| Compound | Symmetry | Theory | Remark | ΔE_mix vs. P6322 SiO₂ and P6322 GeO₂ [meV/atom] |
|---|---|---|---|---|
| ordered Si₀.₅Ge₀.₅O₂ | P6₃ | r2SCANh | doubtful: it includes the strain energy of another functional's geometry | 9.908 |